Relaxed structures from a DFT study of these cases:
- (cyclopentadienyl)tris(dimethylamido)hafnium adsorbed on a full inhibitor layer of benzenethiol (bound by PhSH → C6H5S* + ½ H2; 1.9 per nm²) on bare Ru(0001)
- the reaction HfCp(NMe2)3 → C11H22HfN3* + H* (by C-H scission; HfCp(NMe2)3 = (cyclopentadienyl)tris(dimethylamido)hafnium) at a full inhibitor layer of benzenethiol (bound by PhSH → C6H5S* + ½ H2; 1.9 per nm²) on bare Ru(0001)
- the reaction [C6H5S]* + HfCp(NMe2)3 → NMe2* + [C6H5S]Hf(C5H5)(NMe2)2* (HfCp(NMe2)3 = (cyclopentadienyl)tris(dimethylamido)hafnium) at a full inhibitor layer of benzenethiol (bound by PhSH → C6H5S* + ½ H2; 1.9 per nm²) on bare Ru(0001)
- the reaction HfCp(NMe2)3 → Hf(C5H5)(NMe2)2* + NMe2* (HfCp(NMe2)3 = (cyclopentadienyl)tris(dimethylamido)hafnium) at a full inhibitor layer of benzenethiol (bound by PhSH → C6H5S* + ½ H2; 1.9 per nm²) on bare Ru(0001)
- (cyclopentadienyl)tris(dimethylamido)hafnium adsorbed on a full inhibitor layer of benzenethiol (bound by PhSH → C6H5S* + ½ H2; 1.9 per nm²), less one molecule per cell, on bare Ru(0001)
- the reaction HfCp(NMe2)3 → C11H22HfN3* + H* (by C-H scission; HfCp(NMe2)3 = (cyclopentadienyl)tris(dimethylamido)hafnium) at a full inhibitor layer of benzenethiol (bound by PhSH → C6H5S* + ½ H2; 1.9 per nm²), less one molecule per cell, on bare Ru(0001)

They can include metastable forms and reference structures, such as a clean host or a free molecule. Learned potentials proposed many of the starting structures, and made any amorphous part.

A slab (C23H33HfN3Ru100S2), relaxed in r2SCAN+rVV10 with the first 50 atoms held:
162
Lattice="13.485 0 0 -6.7425 11.6784 0 0 0 27.5" pbc="T T F"
Ru 0 1.557 6
Ru 2.697 1.557 6
Ru 5.394 1.557 6
Ru 8.091 1.557 6
Ru 10.788 1.557 6
Ru -1.349 3.893 6
Ru 1.348 3.893 6
Ru 4.045 3.893 6
Ru 6.742 3.893 6
Ru 9.439 3.893 6
Ru -2.697 6.229 6
Ru 0 6.229 6
Ru 2.697 6.229 6
Ru 5.394 6.229 6
Ru 8.091 6.229 6
Ru -4.046 8.564 6
Ru -1.349 8.564 6
Ru 1.348 8.564 6
Ru 4.045 8.564 6
Ru 6.742 8.564 6
Ru -5.394 10.9 6
Ru -2.697 10.9 6
Ru 0 10.9 6
Ru 2.697 10.9 6
Ru 5.394 10.9 6
Ru 1.348 0.779 8.126
Ru 4.045 0.779 8.126
Ru 6.742 0.779 8.126
Ru 9.439 0.779 8.126
Ru 12.136 0.779 8.126
Ru 0 3.114 8.126
Ru 2.697 3.114 8.126
Ru 5.394 3.114 8.126
Ru 8.091 3.114 8.126
Ru 10.788 3.114 8.126
Ru -1.349 5.45 8.126
Ru 1.348 5.45 8.126
Ru 4.045 5.45 8.126
Ru 6.742 5.45 8.126
Ru 9.439 5.45 8.126
Ru -2.697 7.786 8.126
Ru 0 7.786 8.126
Ru 2.697 7.786 8.126
Ru 5.394 7.786 8.126
Ru 8.091 7.786 8.126
Ru -4.046 10.121 8.126
Ru -1.349 10.121 8.126
Ru 1.348 10.121 8.126
Ru 4.045 10.121 8.126
Ru 6.742 10.121 8.126
Ru -0.03 1.575 10.227
Ru 2.704 1.564 10.24
Ru 5.401 1.567 10.242
Ru 2.686 6.207 10.228
Ru 5.388 6.224 10.24
Ru 8.101 6.207 10.243
Ru -4.051 8.575 10.245
Ru 1.336 8.577 10.221
Ru 4.058 8.579 10.224
Ru 6.744 8.551 10.225
Ru -5.387 10.888 10.219
Ru -2.694 10.894 10.241
Ru -0.005 10.902 10.249
Ru 5.389 10.905 10.249
Ru 8.109 1.573 10.257
Ru 10.774 1.579 10.29
Ru -1.384 3.896 10.282
Ru 1.36 3.885 10.253
Ru 4.029 3.876 10.253
Ru 6.772 3.907 10.255
Ru 9.448 3.902 10.313
Ru -2.705 6.211 10.251
Ru 0.001 6.236 10.26
Ru -1.34 8.571 10.257
Ru 2.693 10.907 10.263
Ru 1.311 0.812 12.281
Ru 6.774 0.784 12.265
Ru 9.443 0.791 12.296
Ru -0.012 3.132 12.264
Ru 5.415 3.123 12.252
Ru 1.352 5.397 12.296
Ru -1.351 5.464 12.281
Ru 4.076 5.46 12.326
Ru 6.763 5.459 12.258
Ru 5.397 7.719 12.307
Ru -2.683 7.811 12.276
Ru 0.002 7.773 12.333
Ru 2.717 7.768 12.259
Ru 8.068 7.809 12.253
Ru -1.343 10.134 12.281
Ru 4.016 10.133 12.307
Ru 6.697 10.11 12.271
Ru -4.051 10.153 12.336
Ru 12.135 0.709 12.361
Ru 4.109 0.777 12.353
Ru 2.716 3.086 12.396
Ru 1.326 10.158 12.405
Ru 8.039 3.108 12.456
Ru 10.826 3.122 12.5
Ru 9.418 5.572 12.53
H 5.416 3.29 14.247
H -3 8.101 14.246
C 1.286 0.153 14.342
S 4.448 6.75 14.3
C 1.643 7.095 14.317
H 7.997 8.058 14.257
C 3.02 9.156 14.347
S 6.354 11.17 14.305
C 1.503 1.558 14.411
C 2.931 7.72 14.356
C -4.356 10.861 14.399
H 6.901 0.955 14.453
C 3.926 1.181 14.501
C 2.83 2.149 14.464
H -1.284 5.192 14.504
H 1.6 6.02 14.541
C 0.425 7.872 14.454
C 0.553 9.317 14.506
C 1.826 9.951 14.53
C -3.041 11.456 14.473
N 7.54 2.993 14.602
H -0.24 3.789 14.585
N 9.285 6.352 14.595
H 3.983 9.597 14.628
H 0.67 2.179 14.706
H 7.169 6.547 14.747
N 11.168 3.351 14.752
H 6.304 4.696 14.824
H -2.227 10.817 14.806
H 4.864 1.498 14.929
C 6.26 3.609 14.908
C 8.081 7.122 14.883
C -3.08 7.216 14.945
H -0.295 9.875 14.889
H 8.569 1.21 14.981
C -1.167 4.215 14.997
H -2.139 6.684 14.961
H -0.383 7.43 15.025
H -4.526 9.963 14.991
H 1.933 10.924 14.987
C 7.56 1.614 15.068
H 12.292 1.604 15.051
H 2.948 3.045 15.075
Hf 9.252 4.24 15.053
H 10.592 1.402 15.35
C 11.422 2.099 15.468
H 5.908 3.352 15.916
H 8.103 7.518 15.909
H -3.232 7.701 15.919
H 7.215 1.522 16.106
H -0.997 4.395 16.068
H 11.602 2.28 16.534
H 7.262 5.727 17.188
C 8.106 5.059 17.266
H 7.137 3.074 17.428
C 8.04 3.658 17.393
C 9.47 5.428 17.361
H -3.629 6.433 17.379
C 9.344 3.151 17.499
C 10.232 4.255 17.492
H 9.611 2.113 17.617
H -2.186 4.211 17.635

A slab (C23H33HfN3Ru100S2), relaxed in r2SCAN+rVV10 with the first 50 atoms held:
162
Lattice="13.485 0 0 -6.7425 11.6784 0 0 0 27.5" pbc="T T F"
Ru 0 1.557 6
Ru 2.697 1.557 6
Ru 5.394 1.557 6
Ru 8.091 1.557 6
Ru 10.788 1.557 6
Ru -1.349 3.893 6
Ru 1.348 3.893 6
Ru 4.045 3.893 6
Ru 6.742 3.893 6
Ru 9.439 3.893 6
Ru -2.697 6.229 6
Ru 0 6.229 6
Ru 2.697 6.229 6
Ru 5.394 6.229 6
Ru 8.091 6.229 6
Ru -4.046 8.564 6
Ru -1.349 8.564 6
Ru 1.348 8.564 6
Ru 4.045 8.564 6
Ru 6.742 8.564 6
Ru -5.394 10.9 6
Ru -2.697 10.9 6
Ru 0 10.9 6
Ru 2.697 10.9 6
Ru 5.394 10.9 6
Ru 1.348 0.779 8.126
Ru 4.045 0.779 8.126
Ru 6.742 0.779 8.126
Ru 9.439 0.779 8.126
Ru 12.136 0.779 8.126
Ru 0 3.114 8.126
Ru 2.697 3.114 8.126
Ru 5.394 3.114 8.126
Ru 8.091 3.114 8.126
Ru 10.788 3.114 8.126
Ru -1.349 5.45 8.126
Ru 1.348 5.45 8.126
Ru 4.045 5.45 8.126
Ru 6.742 5.45 8.126
Ru 9.439 5.45 8.126
Ru -2.697 7.786 8.126
Ru 0 7.786 8.126
Ru 2.697 7.786 8.126
Ru 5.394 7.786 8.126
Ru 8.091 7.786 8.126
Ru -4.046 10.121 8.126
Ru -1.349 10.121 8.126
Ru 1.348 10.121 8.126
Ru 4.045 10.121 8.126
Ru 6.742 10.121 8.126
Ru -0.016 1.565 10.238
Ru 2.69 1.552 10.23
Ru 4.037 3.881 10.244
Ru 2.69 6.211 10.226
Ru 5.39 6.221 10.239
Ru 8.101 6.206 10.246
Ru 1.335 8.576 10.218
Ru 4.058 8.575 10.222
Ru 6.75 8.552 10.223
Ru -5.384 10.886 10.228
Ru 5.394 10.907 10.25
Ru 5.394 1.556 10.253
Ru 8.106 1.573 10.253
Ru 10.775 1.58 10.288
Ru -1.377 3.888 10.272
Ru 1.36 3.892 10.255
Ru 6.768 3.904 10.253
Ru 9.45 3.898 10.311
Ru -2.702 6.205 10.255
Ru 0.004 6.236 10.259
Ru -4.049 8.569 10.256
Ru -1.348 8.578 10.257
Ru -2.693 10.91 10.254
Ru -0.008 10.895 10.255
Ru 2.693 10.905 10.264
Ru 1.335 0.824 12.327
Ru 6.771 0.777 12.261
Ru 9.445 0.789 12.292
Ru 0.008 3.133 12.261
Ru 2.697 3.14 12.29
Ru 5.404 3.131 12.258
Ru -1.348 5.449 12.281
Ru 1.354 5.4 12.293
Ru 6.757 5.445 12.263
Ru 4.086 5.453 12.336
Ru 5.403 7.723 12.304
Ru -2.681 7.78 12.267
Ru -0.008 7.772 12.337
Ru 2.718 7.772 12.258
Ru 8.073 7.792 12.25
Ru -1.357 10.137 12.289
Ru 4.027 10.134 12.299
Ru 6.689 10.106 12.27
Ru 12.148 0.723 12.359
Ru 4.084 0.822 12.404
Ru -4.004 10.08 12.425
Ru 1.338 10.152 12.385
Ru 8.041 3.099 12.454
Ru 10.836 3.107 12.507
Ru 9.421 5.547 12.513
H 5.493 2.754 14.249
S 4.432 6.756 14.297
C 1.611 7.05 14.314
H 7.756 7.799 14.277
H -3.013 7.938 14.292
C 2.95 9.131 14.337
S 6.234 11.158 14.3
H 7.103 0.785 14.403
C 1.74 1.229 14.433
H -1.271 5.213 14.417
C 2.893 7.695 14.353
C -5.507 11.578 14.353
C 4.082 0.315 14.514
C 3.187 1.427 14.451
H 1.585 5.975 14.539
C 0.386 7.811 14.463
C 0.483 9.251 14.504
C 1.746 9.908 14.519
C -4.612 10.433 14.477
C -3.207 10.645 14.508
N 7.589 2.855 14.598
H -0.192 3.815 14.572
N 9.221 6.236 14.616
H 3.907 9.594 14.601
N 11.229 3.346 14.737
H 8.78 1.146 14.836
H 1.12 2.032 14.809
H 3.53 2.389 14.824
H 6.094 4.352 14.809
H 7.106 6.229 14.763
C 6.233 3.277 14.913
C -1.135 4.254 14.948
C 7.957 6.895 14.91
H -5.026 9.547 14.94
H -0.376 9.804 14.872
H -2.586 9.865 14.937
H 5.053 0.454 14.974
C 7.749 1.47 15.004
C -3.188 7.123 15.038
H -0.437 7.347 14.993
H 1.839 10.872 14.994
H -0.968 1.731 15.061
Hf 9.262 4.14 15.053
H -2.258 6.59 15.192
H 10.834 1.347 15.329
C 11.586 2.124 15.461
H 5.928 2.973 15.923
H 7.939 7.274 15.943
H -0.981 4.492 16.012
H -3.447 7.656 15.962
H 7.478 1.308 16.057
H 11.731 2.323 16.529
H 7.171 5.472 17.239
C 8.059 4.86 17.295
H 7.224 2.813 17.408
C 8.088 3.456 17.384
C 9.396 5.316 17.386
H 9.714 6.344 17.427
C 9.423 3.033 17.46
C 10.237 4.195 17.475
H 9.759 2.012 17.552
H -2.178 4.219 17.604

A slab (C12H10Ru100S2), relaxed in r2SCAN+rVV10 with the first 50 atoms held:
124
Lattice="13.485 0 0 -6.7425 11.6784 0 0 0 22.5" pbc="T T F"
Ru 0 1.557 6
Ru 2.697 1.557 6
Ru 5.394 1.557 6
Ru 8.091 1.557 6
Ru 10.788 1.557 6
Ru -1.349 3.893 6
Ru 1.348 3.893 6
Ru 4.045 3.893 6
Ru 6.742 3.893 6
Ru 9.439 3.893 6
Ru -2.697 6.229 6
Ru 0 6.229 6
Ru 2.697 6.229 6
Ru 5.394 6.229 6
Ru 8.091 6.229 6
Ru -4.046 8.564 6
Ru -1.349 8.564 6
Ru 1.348 8.564 6
Ru 4.045 8.564 6
Ru 6.742 8.564 6
Ru -5.394 10.9 6
Ru -2.697 10.9 6
Ru 0 10.9 6
Ru 2.697 10.9 6
Ru 5.394 10.9 6
Ru 1.348 0.779 8.126
Ru 4.045 0.779 8.126
Ru 6.742 0.779 8.126
Ru 9.439 0.779 8.126
Ru 12.136 0.779 8.126
Ru 0 3.114 8.126
Ru 2.697 3.114 8.126
Ru 5.394 3.114 8.126
Ru 8.091 3.114 8.126
Ru 10.788 3.114 8.126
Ru -1.349 5.45 8.126
Ru 1.348 5.45 8.126
Ru 4.045 5.45 8.126
Ru 6.742 5.45 8.126
Ru 9.439 5.45 8.126
Ru -2.697 7.786 8.126
Ru 0 7.786 8.126
Ru 2.697 7.786 8.126
Ru 5.394 7.786 8.126
Ru 8.091 7.786 8.126
Ru -4.046 10.121 8.126
Ru -1.349 10.121 8.126
Ru 1.348 10.121 8.126
Ru 4.045 10.121 8.126
Ru 6.742 10.121 8.126
Ru -0.014 1.566 10.24
Ru 2.697 1.554 10.238
Ru 8.091 1.554 10.249
Ru 10.778 1.565 10.249
Ru 4.046 3.886 10.244
Ru 9.446 3.895 10.248
Ru -2.694 6.231 10.247
Ru 2.696 6.212 10.231
Ru 1.335 8.573 10.222
Ru 4.065 8.574 10.231
Ru 6.756 8.553 10.233
Ru -5.394 10.888 10.236
Ru 5.397 1.561 10.265
Ru -1.357 3.894 10.259
Ru 1.357 3.893 10.265
Ru 6.743 3.899 10.256
Ru 0.006 6.232 10.259
Ru 5.393 6.225 10.255
Ru 8.092 6.225 10.26
Ru -4.05 8.563 10.269
Ru -1.353 8.57 10.251
Ru -2.697 10.907 10.261
Ru -0.009 10.902 10.252
Ru 2.695 10.901 10.26
Ru 5.394 10.909 10.258
Ru 1.338 0.836 12.323
Ru 6.778 0.823 12.292
Ru 9.426 0.812 12.295
Ru 2.711 3.142 12.292
Ru 5.431 3.132 12.289
Ru 8.1 3.116 12.303
Ru 10.788 3.121 12.305
Ru -0.029 3.153 12.287
Ru -1.369 5.434 12.3
Ru 1.335 5.393 12.313
Ru 6.789 5.427 12.306
Ru 9.448 5.447 12.305
Ru -2.711 7.747 12.293
Ru 5.425 7.727 12.345
Ru -0.021 7.768 12.343
Ru 2.715 7.777 12.253
Ru 8.102 7.754 12.293
Ru -1.358 10.132 12.287
Ru 4.031 10.14 12.304
Ru 6.673 10.124 12.302
Ru 4.095 0.819 12.409
Ru 12.142 0.77 12.375
Ru 4.09 5.452 12.361
Ru -4.012 10.064 12.416
Ru 1.332 10.158 12.381
S 4.391 6.801 14.304
C 1.566 7.078 14.335
C 2.843 7.739 14.348
C 2.879 9.178 14.343
S 6.197 11.327 14.322
C 1.805 1.244 14.437
C -5.517 11.625 14.354
C 4.086 0.193 14.519
C 3.263 1.359 14.476
C 0.339 7.827 14.485
C 0.417 9.267 14.51
C 1.671 9.944 14.531
C -4.691 10.426 14.47
C -3.278 10.553 14.52
H 1.546 6.007 14.568
H 3.834 9.655 14.594
H 1.211 2.076 14.799
H 5.079 0.288 14.944
H 3.678 2.289 14.854
H -5.161 9.536 14.873
H -2.715 9.723 14.936
H -0.455 9.813 14.854
H -0.507 7.341 14.959
H 1.742 10.937 14.958

A slab (C12H10Ru100S2), relaxed in r2SCAN+rVV10 with the first 50 atoms held:
124
Lattice="13.485 0 0 -6.7425 11.6784 0 0 0 22.5" pbc="T T F"
Ru 0 1.557 6
Ru 2.697 1.557 6
Ru 5.394 1.557 6
Ru 8.091 1.557 6
Ru 10.788 1.557 6
Ru -1.349 3.893 6
Ru 1.348 3.893 6
Ru 4.045 3.893 6
Ru 6.742 3.893 6
Ru 9.439 3.893 6
Ru -2.697 6.229 6
Ru 0 6.229 6
Ru 2.697 6.229 6
Ru 5.394 6.229 6
Ru 8.091 6.229 6
Ru -4.046 8.564 6
Ru -1.349 8.564 6
Ru 1.348 8.564 6
Ru 4.045 8.564 6
Ru 6.742 8.564 6
Ru -5.394 10.9 6
Ru -2.697 10.9 6
Ru 0 10.9 6
Ru 2.697 10.9 6
Ru 5.394 10.9 6
Ru 1.348 0.779 8.126
Ru 4.045 0.779 8.126
Ru 6.742 0.779 8.126
Ru 9.439 0.779 8.126
Ru 12.136 0.779 8.126
Ru 0 3.114 8.126
Ru 2.697 3.114 8.126
Ru 5.394 3.114 8.126
Ru 8.091 3.114 8.126
Ru 10.788 3.114 8.126
Ru -1.349 5.45 8.126
Ru 1.348 5.45 8.126
Ru 4.045 5.45 8.126
Ru 6.742 5.45 8.126
Ru 9.439 5.45 8.126
Ru -2.697 7.786 8.126
Ru 0 7.786 8.126
Ru 2.697 7.786 8.126
Ru 5.394 7.786 8.126
Ru 8.091 7.786 8.126
Ru -4.046 10.121 8.126
Ru -1.349 10.121 8.126
Ru 1.348 10.121 8.126
Ru 4.045 10.121 8.126
Ru 6.742 10.121 8.126
Ru -0.014 1.566 10.24
Ru 2.698 1.554 10.239
Ru 8.091 1.555 10.248
Ru 10.779 1.565 10.249
Ru 4.046 3.887 10.244
Ru 9.446 3.895 10.249
Ru -2.694 6.231 10.248
Ru 2.697 6.213 10.231
Ru 1.336 8.573 10.222
Ru 4.065 8.575 10.231
Ru 6.755 8.554 10.232
Ru -5.394 10.888 10.236
Ru 5.397 1.562 10.266
Ru -1.356 3.895 10.259
Ru 1.357 3.894 10.265
Ru 6.743 3.899 10.256
Ru 0.007 6.232 10.259
Ru 5.393 6.225 10.255
Ru 8.093 6.224 10.26
Ru -4.05 8.563 10.269
Ru -1.354 8.571 10.252
Ru -2.697 10.907 10.261
Ru -0.008 10.902 10.252
Ru 2.696 10.901 10.261
Ru 5.394 10.908 10.258
Ru 1.34 0.835 12.323
Ru 6.778 0.822 12.291
Ru 9.427 0.813 12.295
Ru 2.71 3.143 12.291
Ru 5.429 3.132 12.289
Ru 8.101 3.117 12.303
Ru 10.787 3.121 12.305
Ru -0.027 3.153 12.286
Ru -1.37 5.433 12.3
Ru 1.334 5.393 12.315
Ru 6.789 5.427 12.306
Ru 9.449 5.447 12.305
Ru -2.713 7.746 12.293
Ru 5.425 7.728 12.345
Ru -0.023 7.767 12.346
Ru 2.715 7.777 12.254
Ru 8.103 7.754 12.293
Ru -1.359 10.133 12.289
Ru 4.032 10.14 12.303
Ru 6.674 10.125 12.303
Ru 4.096 0.818 12.41
Ru 12.143 0.771 12.375
Ru 4.094 5.451 12.361
Ru -4.012 10.063 12.415
Ru 1.337 10.157 12.372
S 4.394 6.803 14.305
C 1.569 7.056 14.331
C 2.86 9.169 14.347
S 6.199 11.331 14.322
C 1.814 1.24 14.441
C 2.839 7.73 14.35
C -5.515 11.625 14.357
C 4.09 0.179 14.519
C 3.272 1.348 14.481
C 0.335 7.791 14.489
C 0.396 9.229 14.51
C 1.642 9.923 14.525
C -4.694 10.422 14.47
C -3.28 10.541 14.52
H 1.561 5.983 14.562
H 3.809 9.657 14.597
H 1.223 2.076 14.8
H 5.085 0.269 14.941
H 3.692 2.276 14.858
H -5.169 9.534 14.87
H -2.722 9.709 14.935
H -0.483 9.767 14.85
H -0.507 7.294 14.957
H 1.7 10.916 14.954

A slab (C23H33HfN3Ru100S2), relaxed in r2SCAN+rVV10 with the first 50 atoms held:
162
Lattice="13.485 0 0 -6.7425 11.6784 0 0 0 27.5" pbc="T T F"
Ru 0 1.557 6
Ru 2.697 1.557 6
Ru 5.394 1.557 6
Ru 8.091 1.557 6
Ru 10.788 1.557 6
Ru -1.349 3.893 6
Ru 1.348 3.893 6
Ru 4.045 3.893 6
Ru 6.742 3.893 6
Ru 9.439 3.893 6
Ru -2.697 6.229 6
Ru 0 6.229 6
Ru 2.697 6.229 6
Ru 5.394 6.229 6
Ru 8.091 6.229 6
Ru -4.046 8.564 6
Ru -1.349 8.564 6
Ru 1.348 8.564 6
Ru 4.045 8.564 6
Ru 6.742 8.564 6
Ru -5.394 10.9 6
Ru -2.697 10.9 6
Ru 0 10.9 6
Ru 2.697 10.9 6
Ru 5.394 10.9 6
Ru 1.348 0.779 8.126
Ru 4.045 0.779 8.126
Ru 6.742 0.779 8.126
Ru 9.439 0.779 8.126
Ru 12.136 0.779 8.126
Ru 0 3.114 8.126
Ru 2.697 3.114 8.126
Ru 5.394 3.114 8.126
Ru 8.091 3.114 8.126
Ru 10.788 3.114 8.126
Ru -1.349 5.45 8.126
Ru 1.348 5.45 8.126
Ru 4.045 5.45 8.126
Ru 6.742 5.45 8.126
Ru 9.439 5.45 8.126
Ru -2.697 7.786 8.126
Ru 0 7.786 8.126
Ru 2.697 7.786 8.126
Ru 5.394 7.786 8.126
Ru 8.091 7.786 8.126
Ru -4.046 10.121 8.126
Ru -1.349 10.121 8.126
Ru 1.348 10.121 8.126
Ru 4.045 10.121 8.126
Ru 6.742 10.121 8.126
Ru -0.031 1.577 10.226
Ru 2.71 1.562 10.232
Ru 5.402 1.567 10.246
Ru 4.033 3.881 10.247
Ru -2.709 6.226 10.229
Ru 2.686 6.208 10.227
Ru 5.386 6.226 10.241
Ru 8.092 6.21 10.236
Ru -4.043 8.581 10.239
Ru -1.342 8.577 10.244
Ru 1.343 8.577 10.218
Ru 4.06 8.577 10.225
Ru 6.742 8.551 10.226
Ru -5.385 10.886 10.215
Ru -0.003 10.908 10.24
Ru 5.392 10.901 10.248
Ru 8.106 1.568 10.259
Ru 10.775 1.578 10.29
Ru -1.38 3.895 10.304
Ru 1.353 3.885 10.261
Ru 6.768 3.899 10.254
Ru 9.446 3.885 10.309
Ru -0.001 6.235 10.262
Ru -2.695 10.899 10.259
Ru 2.696 10.907 10.263
Ru 5.412 3.12 12.249
Ru 1.314 0.798 12.258
Ru 6.761 0.773 12.27
Ru 9.432 0.79 12.299
Ru -0.008 3.13 12.284
Ru 1.34 5.41 12.301
Ru -1.364 5.479 12.289
Ru 4.066 5.465 12.319
Ru 6.758 5.461 12.253
Ru 5.407 7.718 12.319
Ru -2.67 7.752 12.344
Ru 0.02 7.776 12.32
Ru 2.722 7.771 12.264
Ru 8.071 7.797 12.257
Ru -1.324 10.144 12.293
Ru 4.02 10.133 12.305
Ru 6.707 10.107 12.273
Ru 12.136 0.701 12.35
Ru 4.104 0.798 12.394
Ru 2.7 3.092 12.369
Ru 9.384 5.522 12.399
Ru -4.062 10.181 12.368
Ru 1.334 10.158 12.394
Ru 8.036 3.092 12.475
Ru 10.834 3.102 12.506
H -2.713 9.303 13.276
H 8.523 8.125 14.146
H 5.412 3.603 14.212
C 1.274 0.271 14.344
S 4.45 6.759 14.305
C -2.691 6.874 14.291
C 1.647 7.087 14.318
C 2.999 9.162 14.346
S 6.388 11.189 14.292
C 1.392 1.688 14.373
H -1.891 6.122 14.413
N 9.496 6.224 14.434
C 2.93 7.723 14.36
C 0.423 7.852 14.444
C -4.306 11.058 14.409
C 3.711 0.076 14.53
H 6.703 1.093 14.549
C 3.824 1.483 14.536
C 2.67 2.374 14.461
H -0.461 4.033 14.492
H 1.612 6.012 14.544
C 0.53 9.296 14.497
C 1.796 9.946 14.525
H 0.496 2.253 14.598
N 7.489 3.077 14.624
H 3.958 9.616 14.622
H 6.451 4.915 14.741
N 11.105 3.137 14.823
C 8.502 7.214 14.819
H 4.738 1.888 14.939
C 6.279 3.84 14.877
H 7.494 6.809 14.863
H -0.332 9.843 14.864
H -2.187 11.178 14.895
H 10.319 1.178 14.983
H -0.397 7.393 14.985
H -4.429 10.162 15.02
H 1.888 10.924 14.978
H 2.707 3.281 15.064
Hf 9.284 4.191 15.059
H -2.529 7.638 15.068
H 8.337 1.244 15.201
H 12.032 1.291 15.247
C 7.364 1.731 15.175
C -1.185 3.86 15.305
C 11.094 1.802 15.435
H -1.427 4.849 15.704
H 8.757 7.66 15.791
H 5.889 3.679 15.889
H -0.691 3.303 16.107
H 6.945 1.75 16.19
H 10.949 1.856 16.518
H 7.582 6.124 17.075
C 8.292 5.322 17.196
H -3.211 6.355 17.157
C 9.706 5.441 17.251
C 7.97 3.971 17.414
H 6.975 3.566 17.484
C 10.234 4.158 17.487
C 9.16 3.243 17.566
H -2.209 3.917 17.619
H 9.23 2.183 17.76

A slab (C23H33HfN3Ru100S2), relaxed in r2SCAN+rVV10 with the first 50 atoms held:
162
Lattice="13.485 0 0 -6.7425 11.6784 0 0 0 27.5" pbc="T T F"
Ru 0 1.557 6
Ru 2.697 1.557 6
Ru 5.394 1.557 6
Ru 8.091 1.557 6
Ru 10.788 1.557 6
Ru -1.349 3.893 6
Ru 1.348 3.893 6
Ru 4.045 3.893 6
Ru 6.742 3.893 6
Ru 9.439 3.893 6
Ru -2.697 6.229 6
Ru 0 6.229 6
Ru 2.697 6.229 6
Ru 5.394 6.229 6
Ru 8.091 6.229 6
Ru -4.046 8.564 6
Ru -1.349 8.564 6
Ru 1.348 8.564 6
Ru 4.045 8.564 6
Ru 6.742 8.564 6
Ru -5.394 10.9 6
Ru -2.697 10.9 6
Ru 0 10.9 6
Ru 2.697 10.9 6
Ru 5.394 10.9 6
Ru 1.348 0.779 8.126
Ru 4.045 0.779 8.126
Ru 6.742 0.779 8.126
Ru 9.439 0.779 8.126
Ru 12.136 0.779 8.126
Ru 0 3.114 8.126
Ru 2.697 3.114 8.126
Ru 5.394 3.114 8.126
Ru 8.091 3.114 8.126
Ru 10.788 3.114 8.126
Ru -1.349 5.45 8.126
Ru 1.348 5.45 8.126
Ru 4.045 5.45 8.126
Ru 6.742 5.45 8.126
Ru 9.439 5.45 8.126
Ru -2.697 7.786 8.126
Ru 0 7.786 8.126
Ru 2.697 7.786 8.126
Ru 5.394 7.786 8.126
Ru 8.091 7.786 8.126
Ru -4.046 10.121 8.126
Ru -1.349 10.121 8.126
Ru 1.348 10.121 8.126
Ru 4.045 10.121 8.126
Ru 6.742 10.121 8.126
Ru -0.03 1.578 10.226
Ru 2.711 1.563 10.232
Ru 5.403 1.568 10.245
Ru 4.034 3.881 10.247
Ru -2.708 6.227 10.231
Ru 2.687 6.209 10.227
Ru 5.386 6.228 10.241
Ru 8.093 6.211 10.235
Ru -4.042 8.581 10.241
Ru -1.343 8.579 10.245
Ru 1.343 8.577 10.218
Ru 4.059 8.578 10.225
Ru 6.742 8.552 10.226
Ru -5.384 10.887 10.215
Ru -0.002 10.909 10.239
Ru 5.393 10.902 10.248
Ru 8.107 1.57 10.259
Ru 10.775 1.579 10.291
Ru -1.38 3.895 10.302
Ru 1.354 3.885 10.26
Ru 6.768 3.9 10.254
Ru 9.446 3.886 10.309
Ru 0 6.236 10.26
Ru -2.695 10.9 10.26
Ru 2.695 10.908 10.264
Ru 5.412 3.119 12.249
Ru 12.137 0.701 12.35
Ru 1.314 0.798 12.258
Ru 6.762 0.773 12.27
Ru 9.432 0.791 12.3
Ru -0.009 3.131 12.283
Ru 1.34 5.411 12.301
Ru -1.361 5.477 12.285
Ru 4.067 5.465 12.319
Ru 6.757 5.461 12.252
Ru 5.405 7.719 12.32
Ru -2.672 7.751 12.347
Ru 0.017 7.774 12.321
Ru 2.722 7.773 12.265
Ru 8.07 7.797 12.257
Ru -1.323 10.145 12.294
Ru 4.022 10.136 12.303
Ru 6.708 10.109 12.273
Ru 4.104 0.798 12.392
Ru 2.7 3.094 12.369
Ru 9.386 5.524 12.404
Ru -4.062 10.183 12.368
Ru 1.337 10.157 12.39
Ru 8.036 3.094 12.472
Ru 10.834 3.106 12.507
H -2.711 9.306 13.273
H 8.488 8.134 14.148
H 5.42 3.605 14.217
C 1.276 0.271 14.345
S 4.445 6.759 14.305
C -2.72 6.905 14.309
C 1.64 7.077 14.318
C 2.984 9.156 14.34
S 6.391 11.185 14.294
C 1.391 1.688 14.375
H -1.915 6.166 14.445
N 9.474 6.239 14.438
C 2.92 7.717 14.362
C 0.414 7.84 14.447
C -4.302 11.06 14.409
C 3.713 0.081 14.53
H 6.704 1.097 14.546
C 3.824 1.488 14.537
C 2.668 2.376 14.461
H -0.449 4.057 14.469
H 1.607 6.002 14.544
C 0.515 9.282 14.501
C 1.779 9.937 14.521
H 0.494 2.251 14.6
N 7.497 3.079 14.624
H 3.943 9.615 14.607
H 6.46 4.916 14.745
N 11.118 3.163 14.82
H 7.462 6.806 14.848
C 8.468 7.218 14.816
H 4.737 1.895 14.939
C 6.287 3.842 14.881
H -0.35 9.828 14.864
H -2.183 11.185 14.894
H 10.308 1.218 15.037
H -0.407 7.379 14.982
H -4.423 10.165 15.021
H 1.867 10.917 14.972
H 2.704 3.283 15.065
Hf 9.287 4.202 15.058
H -2.582 7.681 15.078
H 8.342 1.242 15.189
H 12.035 1.304 15.197
C 7.371 1.731 15.17
C -1.169 3.891 15.287
C 11.118 1.832 15.438
H -1.409 4.881 15.681
H 8.709 7.664 15.792
H 5.901 3.682 15.895
H -0.669 3.339 16.089
H 6.956 1.747 16.187
H 11.039 1.895 16.527
H 7.559 6.103 17.078
C 8.286 5.315 17.196
H -3.239 6.39 17.158
C 9.697 5.464 17.251
C 7.992 3.957 17.41
H 7.007 3.529 17.48
C 10.253 4.192 17.48
C 9.198 3.253 17.557
H -2.185 3.974 17.608
H 9.291 2.195 17.747
